Calculated properties

clean CoO(100), reaction Co* + WF6(g) → [1 W in Co's place, with 4 F adsorbed]* + CoF2(g) at a top Co atom (originally bonded to 5 O), 1.42 nm² surface cell / HSE06-D3(BJ)//r2SCAN+rVV10 (remark: not checked against measurements; the new atom lies far from the old one's site) / reaction energy of the conversion: -0.36 eV